Al2GeLa2 in Cmcm, no. 63, temperature: 300 by r2SCAN+rVV10 (remark: without scattering by electrons or spins; metallic, and in good metals electrons carry most of the heat; the lattice part leaves out scattering by electrons, so may be too high) → lattice thermal conductivity in its best direction at 300 K by the Boltzmann equation in r2SCAN 5.92 W/(m K), mean lattice thermal conductivity with one isotope of each element at 300 K by the Boltzmann equation in r2SCAN 4.71 W/(m K), lattice thermal conductivity along a at 300 K by the Boltzmann equation in r2SCAN 4.86 W/(m K), lattice thermal conductivity along b at 300 K by the Boltzmann equation in r2SCAN 3.20 W/(m K), lattice thermal conductivity along c at 300 K by the Boltzmann equation in r2SCAN 5.92 W/(m K)